Calculations on an In vacancy near the In-terminated InP(001)/Al2O3 interface (3.5 Å into the InP from interface 1, the upper cation-terminated (001) face of InP against Al2O3, at a site bonded to 4 P) with r²SCAN (remark: one site in one model; a metastable level in HSE06; the same calculation in HSE06 missed its lab check) yield a -2/-3 CTL relative to the InP VBM of 0.85 eV.
Calculations on an O vacancy near the HfO2/In-terminated InP(001) interface (2.1 Å into the amorphous HfO2 from interface 1, the upper cation-terminated (001) face of InP against HfO2, at a site bonded to 3 Hf) with r²SCAN (remark: one site in one model; one charge is only metastable; includes a wider rearrangement of the stack; the carrier is trapped on other atoms nearby; not converged with the cell's size; a lower structure may be missing; the same calculation in HSE06 missed its lab check) yield a +2/0 CTL relative to the InP VBM of 2.05 eV.